First-principles data

We ran r2SCAN, against HSE06's band edges on a native oxygen interstitial in MgZrO3 [No. 161] and found that its donor energy level below the bottom of the conduction band is 5.17 eV, its acceptor level position above Ev is 3.05 eV and its trap depth of the deepest defect level, relative to the nearest band edge is 3.05 eV.
We ran DFT-r2SCAN on YMoB3 [No. 11] and found that its compression modulus is 204 GPa.
When Ni4HgSb12 [No. 204] is calculated with r2SCAN+rVV10, the ΔEf is -0.1 eV/atom.
We ran HSE06 with spin-orbit coupling where it matters, averaged at 300 K, over all directions on Sc2Ti2O7 [No. 12] and found that its average hole effective mass (HSE06) is 1.74 mₑ.
We ran DFT-r2SCAN on tetragonal HgO and found that its total magnetic moment per atom is 0.0 μB/atom.
When the As4Se2S3(0 1 0) surface [No. 15] is calculated with r2SCAN+rVV10 (remark: the crystal distorts in a learned potential), the electron affinity Eea calculated with a semilocal XC functional is 4.27 eV and the semi-local DFT ionization potential (IP) is 5.16 eV.
We ran r2SCAN+rVV10 on Pb27AuTi2O33 [No. 1] and found that its atomic volume is 18 Å3/atom.
When Zn16ZrSi7O32 [No. 82] is calculated with r2SCANh, the atomic volume is 12 Å3/atom.
When ErSF [No. 129] is calculated with DFT-r2SCAN, the r2SCAN high-frequency relative permittivity is 5.37.
When MgZn2As2 [P-3m1] is calculated with r2SCAN+rVV10, the atomic volume is 19 Å3/atom.
When CaB2C4 [Amm2] is calculated with the study of doping limits (r2SCAN+rVV10, against HSE06's band edges), the p-type doping limit relative to the valence band maximum is 0.28 eV and the n-type Fermi-level pinning position below the conduction band edge is -1.56 eV.
When SrYAgS3 [No. 12] is calculated with HSE06 with spin-orbit coupling, the minimum direct gap minus fundamental gap from HSE06 with spin-orbit coupling is 0.04 eV and the SOC-induced band gap narrowing (HSE06) is 0.01 eV.
When CuF [No. 225] (ISPIN = 1) is calculated with PBE0, the theoretical energy band gap is 0.9 eV.
When Ti5RhSb2 [No. 140] is calculated with r2SCAN+rVV10, the ΔEf is -0.6 eV/atom.
When Sr24Hf5WO36 [No. 147] is calculated with r2SCAN0, the atomic volume is 15 Å3/atom.
When the (110) surface of NbGe [P213] is calculated with DFT-r2SCAN, the specific surface energy is 1.7 J/m2.
In the lab, MnGa2O4 (Fd-3m) shows an ordered moment of 3.6 μB (cubic, for Mn, 4.2 K). When spinel MnGa2O4 is calculated with r2SCAN+rVV10, the maximum local moment m_max is 3.97 Bohr magnetons, the magnetization is 0.00 T and the FM stabilisation energy against the most favourable competing order is -36 meV per magnetic atom.
When Ti3Bi [No. 63] is calculated with DFT-r2SCAN, the ΔEf is -0.2 eV/atom.
We ran DFT-r2SCAN on the Ta2WB2(1 1 1) surface [No. 127] and found that its work function φ is 4.6 eV.
We ran DFT-r2SCAN on the BaSc2(SeO3)4(0 1 0) surface [No. 2] and found that its ionization energy is 6.4 eV.
We ran DFT-r2SCAN on CaRhAgH6 [No. 216] and found that its density is 4.95 g/cm^3, its decomposition energy (negative if stable) is 6 meV/atom and its cohesive energy Ec is 3.08 eV/atom.
We ran r2SCAN+rVV10 on the (10-1) surface of SnH4 [C2/c] and found that its specific surface energy is 0.1 J/m2.
When a carbon interstitial defect in Mg3HgS4 [No. 215] is calculated with r2SCAN, against HSE06's band edges, the donor energy level below the bottom of the conduction band is 1.25 eV, the acceptor level position above Ev is 2.47 eV and the trap depth of the deepest defect level, relative to the nearest band edge is 1.38 eV.
When Cd2ZnSe2S [Imm2] is calculated with DFT-r2SCAN, the ΔEf is -0.8 eV/atom.